DFT results

crystal	space group	case	method	remark	result
GeAsSe	#52	-	rev-vdW-DF2	-	computed band gap 1.19 eV
HfZrRuCo	#216	-	PBEsol	-	bulk modulus B0 179 GPa
Cd3MnS3Se	#123	-	vdW-DF2	not the ground state	V/N 22.6 Å^3/atom
CdHgSe2	#74	-	r2SCAN	-	computed band gap 0.00 eV
CrCu3	#59	-1% biaxial strain in the (001) plane	PET-OMat-S (machine-learned potential)	-	V/N 12.4 Å^3/atom
MgCdZnPbS4	I-4	on the lattice of MgCdZnHgS4	PBEsol	-	computed band gap 1.28 eV
Ge2H4O2SSe	#7	at 3 GPa	RS-DDH	-	computed band gap 3.87 eV
As2SSe2	#166	+2.4% uniaxial strain along [11-20]	LAK	doubtful	hole effective mass (harmonic mean over directions) 0.386 m0
Ag4BaAs2	R-3m	-	r2SCAN	-	DOS within ~0.2 eV of EF 0.087 states/eV per atom
W5Te8	#12	+1.5% uniaxial strain along [001], other dimensions held	PBEsol	-	DOS within ~0.4 eV of EF 0.580 states/eV per atom; strain energy per atom 2.461 meV per atom; uniaxial tensile stress (negative in compression) 2.190 GPa
Au2SnSb	P4/mmm	-	PBEsol+D3(BJ)	-	DOS within ~0.2 eV of EF 0.428 states/eV per atom; mean Fermi velocity ⟨vF⟩ 11.68 10⁵ m/s
Y3Sc2SiTe5	C2/m	+1.6% biaxial strain in the (010) plane, other dimensions held	PBEsol	-	DOS within ~0.4 eV of EF 0.308 states/eV per atom; strain energy per atom 6.241 meV per atom; average in-plane normal stress (+ tensile, − compressive) 2.092 GPa